r2SCAN+rVV10 predicts that a bilayer of α-In2Se3-type Al2Te3 (fourfold side down) on α-In2Se3-type Al2Te3 (fourfold side up) midway between AcBbA BcCaB and AcBbA CaAbC stacking (sites lettered from the bottom, anions in capitals) (remark: not checked against measurements) has an interlayer sliding energy measured from the AcBbA BcCaB registry of 17.06 meV per unit cell and an interlayer separation measured between the facing planes of atoms of 3.751 Å.

r2SCAN+rVV10 gives a bilayer of α-In2Se3-type In2S3 (fourfold side down) on α-In2Se3-type In2S3 (fourfold side up) with its upper layer shifted 1/6 of the cell's long diagonal from AcBbA AbBcA stacking (at +4% biaxial strain, sites lettered from the bottom, anions in capitals, AcBbA BcCaB is at 1/3) (remark: not checked against measurements) an interlayer sliding energy measured from the AcBbA BcCaB registry of 68.69 meV per unit cell, an interlayer separation measured between the facing planes of atoms of 3.257 Å and a Δφ (electrostatic potential in vacuum, above minus below) of -2.8 mV.